DFT results

KInAs in C2/m, #12, keeping the RbInAs lattice by DFT-r2SCAN => polycrystalline transverse sound velocity 1.758 km s⁻¹, θ$_{D}$ from the mean sound velocity 180.0 K
Pd$_{2}$Ni in I4/mmm, #139, FM ordering by DFT-PBEsol => polycrystalline transverse sound velocity 2.597 km s⁻¹, θ$_{D}$ from the mean sound velocity 366.4 K
InAlB2P4 in I-42m by DFT-PBEsol => polycrystalline transverse sound velocity 4.265 km s⁻¹, θ$_{D}$ from the mean sound velocity 553.0 K
MnFeIr$_{2}$Co$_{2}$In$_{2}$ in I222, #23 by SevenNet-0 (machine-learned potential) => polycrystalline transverse sound velocity 1.352 km s⁻¹, θ$_{D}$ from the mean sound velocity 187.6 K